At the r2SCAN with a full core hole level, an O atom (neighbours Zn at 1.94 Å (which has 4 O), Ga at 1.95 Å (5 O), Zn at 2.04 Å (4 O), In at 2.17 Å (5 O)) in low-density a-InGaZnO4 model with ρ = 5.24 g·cm⁻³ (defect-free, melt-quenched sample 2, broadened by 1 eV, energy scale aligned to the experimental peak of ZnO) (remark: such values missed their lab check; a learned potential made the glass) shows an onset of the O K-edge absorption (where the cross-section reaches 0.25 Mb) of 532.30 eV, a centroid of the O K-edge absorption (over 528 to 548 eV) of 538.70 eV, a peak energy of the O K-edge absorption (1st of 2 peaks) of 534.8 eV and a peak energy of the O K-edge absorption (2nd of 2 peaks) of 538.2 eV.
According to r2SCAN with half a core hole, an O atom (neighbours Ga at 1.85 Å (which has 4 O), Zn at 2.03 Å (4 O), In at 2.13 Å (5 O); 3.26 Å from the defect) at an O vacancy (charge +2; the missing O was bonded to 3 In; nearest metals In at 2.3 Å, In at 2.5 Å, In at 3.0 Å, In at 3.2 Å and In at 3.3 Å) in a-InGaZnO (In:Ga:Zn = 5:1:6) (broadening width 1 eV, energies corrected to reproduce the experimental peak in ZnO) (remark: such values missed their lab check; a learned potential made the glass; includes a lasting rearrangement of the glass) has an onset of the O K-edge absorption (where the cross-section reaches 0.25 Mb) of 531.60 eV, a centroid of the O K-edge absorption (over 528 to 548 eV) of 538.38 eV, a peak energy of the O K-edge absorption (1st of 3 peaks) of 535.0 eV, a peak energy of the O K-edge absorption (2nd of 3 peaks) of 537.4 eV and a peak energy of the O K-edge absorption (3rd of 3 peaks) of 543.6 eV.
At the r2SCAN with a full core hole level, an O atom (neighbours Ga at 1.87 Å (which has 4 O), Zn at 2.00 Å (5 O), In at 2.12 Å (5 O)) in a-InGaZnO (In:Ga:Zn = 1:3:2) (defect-free, melt-quenched sample 1, broadened by 1 eV, energy scale aligned to the experimental peak of ZnO) (remark: such values missed their lab check; a learned potential made the glass) shows an onset of the O K-edge absorption (where the cross-section reaches 0.25 Mb) of 531.59 eV, a centroid of the O K-edge absorption (over 528 to 548 eV) of 538.74 eV, a peak energy of the O K-edge absorption (1st of 3 peaks) of 533.3 eV, a peak energy of the O K-edge absorption (2nd of 3 peaks) of 538.0 eV and a peak energy of the O K-edge absorption (3rd of 3 peaks) of 540.3 eV.
According to r2SCAN with half a core hole, an O atom (neighbours Ga at 1.83 Å (which has 4 O), Zn at 2.02 Å (4 O), In at 2.22 Å (5 O), In at 2.41 Å (6 O); 3.08 Å from the defect) at an O vacancy (charge +2; the missing O was bonded to 2 In, 1 Ga and 1 Zn; nearest metals Zn at 2.1 Å, In at 2.5 Å, In at 2.5 Å, Ga at 2.7 Å and In at 3.5 Å) in a-InGaZnO (In:Ga:Zn = 3:1:1) (broadening width 1 eV, energies corrected to reproduce the experimental peak in ZnO) (remark: such values missed their lab check; a learned potential made the glass; includes a lasting rearrangement of the glass) has an onset of the O K-edge absorption (where the cross-section reaches 0.25 Mb) of 532.19 eV, a centroid of the O K-edge absorption (over 528 to 548 eV) of 538.71 eV, a peak energy of the O K-edge absorption (1st of 2 peaks) of 536.6 eV and a peak energy of the O K-edge absorption (2nd of 2 peaks) of 541.5 eV.
At the r2SCAN with a full core hole level, an O atom (neighbours Zn at 1.93 Å (which has 5 O), In at 2.12 Å (6 O), In at 2.15 Å (6 O), In at 2.27 Å (6 O)) in a-InZnO (In:Zn = 1:1) (defect-free, melt-quenched sample 3, broadened by 1 eV, energy scale aligned to the experimental peak of ZnO) (remark: such values missed their lab check; a learned potential made the glass) shows an onset of the O K-edge absorption (where the cross-section reaches 0.25 Mb) of 532.01 eV, a centroid of the O K-edge absorption (over 528 to 548 eV) of 538.47 eV, a peak energy of the O K-edge absorption (1st of 3 peaks) of 533.6 eV, a peak energy of the O K-edge absorption (2nd of 3 peaks) of 537.6 eV and a peak energy of the O K-edge absorption (3rd of 3 peaks) of 541.4 eV.
According to r2SCAN with half a core hole, an O atom (of a hydroxyl; neighbours In at 2.18 Å (which has 5 O), In at 2.19 Å (5 O); H at 0.982 Å; 0.98 Å from the defect) at interstitial H (charge +1; as a hydroxyl; nearest metals In at 2.6 Å, In at 2.6 Å, In at 3.0 Å, In at 3.1 Å and In at 3.2 Å) in a-InGaZnO (In:Ga:Zn = 10:1:1) (broadening width 1 eV, energies corrected to reproduce the experimental peak in ZnO) (remark: such values missed their lab check; a learned potential made the glass; includes a lasting rearrangement of the glass) has an onset of the O K-edge absorption (where the cross-section reaches 0.25 Mb) of 532.83 eV, a centroid of the O K-edge absorption (over 528 to 548 eV) of 539.78 eV, a peak energy of the O K-edge absorption (1st of 3 peaks) of 534.5 eV, a peak energy of the O K-edge absorption (2nd of 3 peaks) of 537.1 eV and a peak energy of the O K-edge absorption (3rd of 3 peaks) of 539.7 eV.
According to LAK with a full core hole on r2SCAN geometries, an O atom (neighbours Zn at 1.91 Å (which has 4 O), Zn at 1.96 Å (4 O), Zn at 1.97 Å (4 O), Zn at 2.09 Å (5 O)) in a-InGaZnO (In:Ga:Zn = 1:3:6) (defect-free, melt-quenched sample 4, broadened by 1 eV, energy scale aligned to the experimental peak of ZnO) (remark: such values missed their lab check; a learned potential made the glass) has an onset of the O K-edge absorption (where the cross-section reaches 0.25 Mb) of 532.09 eV, a centroid of the O K-edge absorption (over 528 to 548 eV) of 538.41 eV, a peak energy of the O K-edge absorption (1st of 2 peaks) of 536.1 eV and a peak energy of the O K-edge absorption (2nd of 2 peaks) of 541.4 eV.
At the r2SCAN with a full core hole level, an O atom (neighbours Zn at 1.90 Å (which has 4 O), Zn at 2.04 Å (4 O), In at 2.14 Å (5 O), In at 2.19 Å (6 O)) in a-InZnO (In:Zn = 1:3) (defect-free, melt-quenched sample 2, broadened by 1 eV, energy scale aligned to the experimental peak of ZnO) (remark: such values missed their lab check; a learned potential made the glass) shows an onset of the O K-edge absorption (where the cross-section reaches 0.25 Mb) of 531.89 eV, a centroid of the O K-edge absorption (over 528 to 548 eV) of 538.57 eV, a peak energy of the O K-edge absorption (1st of 3 peaks) of 534.1 eV, a peak energy of the O K-edge absorption (2nd of 3 peaks) of 538.4 eV and a peak energy of the O K-edge absorption (3rd of 3 peaks) of 546.5 eV.
At the r2SCAN with a full core hole level, an O atom (neighbours Ga at 1.80 Å (which has 4 O), Ga at 1.82 Å (4 O), Ga at 2.34 Å (4 O); 3.01 Å from the defect) at an O vacancy (charge 0; the missing O was bonded to 3 Ga; nearest metals Ga at 1.1 Å, Ga at 1.7 Å, Ga at 2.6 Å, Ga at 3.1 Å and Ga at 3.5 Å) in amorphous Ga2O3 (1 eV broadening, energy scale calibrated to ZnO's measured peak) (remark: such values missed their lab check; a learned potential made the glass) shows an onset of the O K-edge absorption (where the cross-section reaches 0.25 Mb) of 531.98 eV, a centroid of the O K-edge absorption (over 528 to 548 eV) of 538.57 eV, a peak energy of the O K-edge absorption (1st of 3 peaks) of 535.3 eV, a peak energy of the O K-edge absorption (2nd of 3 peaks) of 539.3 eV and a peak energy of the O K-edge absorption (3rd of 3 peaks) of 545.2 eV.
At the LAK with a full core hole on r2SCAN geometries level, an O atom (neighbours Zn at 1.94 Å (which has 3 O), Zn at 1.96 Å (4 O), Zn at 2.11 Å (4 O), Zn at 2.26 Å (4 O); 2.72 Å from the defect) at an O vacancy (charge 0; the missing O was bonded to 1 In, 1 Ga and 2 Zn; nearest metals Ga at 1.7 Å, Zn at 1.7 Å, In at 1.8 Å, Zn at 2.3 Å and In at 3.4 Å) in amorphous In-Ga-Zn oxide (In:Ga:Zn = 1:1:2) (1 eV broadening, energy scale calibrated to ZnO's measured peak) (remark: such values missed their lab check; a learned potential made the glass) shows an onset of the O K-edge absorption (where the cross-section reaches 0.25 Mb) of 531.78 eV, a centroid of the O K-edge absorption (over 528 to 548 eV) of 538.19 eV, a peak energy of the O K-edge absorption (1st of 2 peaks) of 533.2 eV and a peak energy of the O K-edge absorption (2nd of 2 peaks) of 541.9 eV.
According to r2SCAN with a full core hole, an O atom (neighbours Ga at 1.90 Å (which has 4 O), In at 2.15 Å (6 O), In at 2.25 Å (5 O)) in amorphous In-Ga-Zn oxide (In:Ga:Zn = 1:2:1) (defect-free, quenched sample 3, 1 eV broadening, energy scale calibrated to ZnO's measured peak) (remark: such values missed their lab check; a learned potential made the glass) has an onset of the O K-edge absorption (where the cross-section reaches 0.25 Mb) of 531.80 eV, a centroid of the O K-edge absorption (over 528 to 548 eV) of 538.15 eV, a peak energy of the O K-edge absorption (1st of 2 peaks) of 533.5 eV and a peak energy of the O K-edge absorption (2nd of 2 peaks) of 538.4 eV.
According to r2SCAN with half a core hole, an O atom (neighbours Ga at 1.87 Å (which has 4 O), Zn at 1.94 Å (4 O), Zn at 2.06 Å (4 O), Zn at 2.09 Å (4 O)) in a-InGaZnO (In:Ga:Zn = 2:1:2) (lower-energy rearrangement of defect-free quenched sample 4, with a broadening of 1 eV, photon energies calibrated to the peak measured for ZnO) (remark: such values missed their lab check; a learned potential made the glass) has an onset of the O K-edge absorption (where the cross-section reaches 0.25 Mb) of 532.71 eV, a centroid of the O K-edge absorption (over 528 to 548 eV) of 538.86 eV, a peak energy of the O K-edge absorption (1st of 2 peaks) of 536.8 eV and a peak energy of the O K-edge absorption (2nd of 2 peaks) of 542.2 eV.
At the r2SCAN with half a core hole level, an O atom (neighbours Ga at 1.78 Å (which has 4 O), In at 2.06 Å (6 O), In at 2.08 Å (5 O)) in a-InGaO (In:Ga = 3:1) (defect-free, melt-quenched sample 4, broadened by 1 eV, energy scale aligned to the experimental peak of ZnO) (remark: such values missed their lab check; a learned potential made the glass) shows an onset of the O K-edge absorption (where the cross-section reaches 0.25 Mb) of 532.17 eV, a centroid of the O K-edge absorption (over 528 to 548 eV) of 539.14 eV, a peak energy of the O K-edge absorption (1st of 3 peaks) of 535.1 eV, a peak energy of the O K-edge absorption (2nd of 3 peaks) of 539.9 eV and a peak energy of the O K-edge absorption (3rd of 3 peaks) of 543.7 eV.
According to r2SCAN with half a core hole, an O atom (neighbours In at 2.08 Å (which has 5 O), In at 2.13 Å (5 O), In at 2.13 Å (6 O)) in a-InGaZnO (In:Ga:Zn = 2:2:1) (defect-free, melt-quenched sample 1, broadened by 1 eV, energy scale aligned to the experimental peak of ZnO) (remark: such values missed their lab check; a learned potential made the glass) has an onset of the O K-edge absorption (where the cross-section reaches 0.25 Mb) of 530.82 eV, a centroid of the O K-edge absorption (over 528 to 548 eV) of 538.32 eV, a peak energy of the O K-edge absorption (1st of 2 peaks) of 532.6 eV and a peak energy of the O K-edge absorption (2nd of 2 peaks) of 537.6 eV.
At the LAK with a full core hole on r2SCAN geometries level, an O atom (neighbours Ga at 1.86 Å (which has 4 O), Zn at 1.96 Å (4 O), In at 2.22 Å (6 O), In at 2.41 Å (6 O)) in a-InGaZnO (In:Ga:Zn = 5:1:3) (defect-free, melt-quenched sample 4, broadened by 1 eV, energy scale aligned to the experimental peak of ZnO) (remark: such values missed their lab check; a learned potential made the glass) shows an onset of the O K-edge absorption (where the cross-section reaches 0.25 Mb) of 532.30 eV, a centroid of the O K-edge absorption (over 528 to 548 eV) of 538.35 eV, a peak energy of the O K-edge absorption (1st of 2 peaks) of 534.6 eV and a peak energy of the O K-edge absorption (2nd of 2 peaks) of 537.8 eV.
According to LAK with a full core hole on r2SCAN geometries, a random O atom in amorphous In-Ga-Zn oxide (In:Ga:Zn = 1:1:4) (defect-free) (remark: such values missed their lab check; a learned potential made the glass) has an onset of the O K-edge absorption (where the cross-section reaches 0.25 Mb, with 1 eV broadening, calibrated to ZnO's measured peak, mean over 32 sites) of 532.05 eV, an onset of the O K-edge absorption (where the cross-section reaches 0.25 Mb, with 1 eV broadening, calibrated to ZnO's measured peak, lowest of 32 sites) of 531.20 eV, an onset of the O K-edge absorption (where the cross-section reaches 0.25 Mb, with 1 eV broadening, calibrated to ZnO's measured peak, highest of 32 sites) of 532.94 eV, a scatter (1σ) of the onset of the O K-edge absorption (over 32 sites) of 0.44 eV, an onset of the O K-edge absorption (where the cross-section reaches 0.25 Mb, with 1 eV broadening, calibrated to ZnO's measured peak, mean over the 6 sites where it's bonded to 1 Ga and 2 Zn) of 532.04 eV and an onset of the O K-edge absorption (where the cross-section reaches 0.25 Mb, with 1 eV broadening, calibrated to ZnO's measured peak, mean over the 4 sites where it's bonded to 1 Ga and 3 Zn) of 532.44 eV.
At the LAK with a full core hole on r2SCAN geometries level, an O atom (neighbours In at 2.05 Å (which has 5 O), In at 2.14 Å (6 O), In at 2.20 Å (6 O)) in a-InGaZnO (In:Ga:Zn = 2:1:1) (defect-free, melt-quenched sample 1, broadened by 1 eV, energy scale aligned to the experimental peak of ZnO) (remark: such values missed their lab check; a learned potential made the glass) shows an onset of the O K-edge absorption (where the cross-section reaches 0.25 Mb) of 531.21 eV, a centroid of the O K-edge absorption (over 528 to 548 eV) of 538.23 eV, a peak energy of the O K-edge absorption (1st of 3 peaks) of 533.2 eV, a peak energy of the O K-edge absorption (2nd of 3 peaks) of 540.4 eV and a peak energy of the O K-edge absorption (3rd of 3 peaks) of 545.4 eV.
At the r2SCAN with a full core hole level, an O atom (neighbours Ga at 1.85 Å (which has 5 O), In at 2.02 Å (6 O), In at 2.22 Å (6 O)) in a-InGaO (In:Ga = 1:1) (defect-free, melt-quenched sample 2, broadened by 1 eV, energy scale aligned to the experimental peak of ZnO) (remark: such values missed their lab check; a learned potential made the glass) shows an onset of the O K-edge absorption (where the cross-section reaches 0.25 Mb) of 531.51 eV, a centroid of the O K-edge absorption (over 528 to 548 eV) of 538.73 eV, a peak energy of the O K-edge absorption (1st of 5 peaks) of 532.8 eV, a peak energy of the O K-edge absorption (2nd of 5 peaks) of 534.6 eV, a peak energy of the O K-edge absorption (3rd of 5 peaks) of 538.9 eV and a peak energy of the O K-edge absorption (4th of 5 peaks) of 541.5 eV.
According to r2SCAN with a full core hole, an O atom (neighbours Ga at 1.90 Å (which has 5 O), Zn at 1.91 Å (5 O), In at 2.08 Å (5 O); 2.57 Å from the defect) at an O vacancy (charge +2; the missing O was bonded to 3 In and 1 Zn; nearest metals In at 2.4 Å, In at 2.5 Å, In at 2.6 Å, Zn at 2.8 Å and In at 3.5 Å) in a-InGaZnO (In:Ga:Zn = 3:1:2) (broadening width 1 eV, energies corrected to reproduce the experimental peak in ZnO) (remark: such values missed their lab check; a learned potential made the glass) has an onset of the O K-edge absorption (where the cross-section reaches 0.25 Mb) of 531.58 eV, a centroid of the O K-edge absorption (over 528 to 548 eV) of 538.64 eV, a peak energy of the O K-edge absorption (1st of 3 peaks) of 533.9 eV, a peak energy of the O K-edge absorption (2nd of 3 peaks) of 541.8 eV and a peak energy of the O K-edge absorption (3rd of 3 peaks) of 544.2 eV.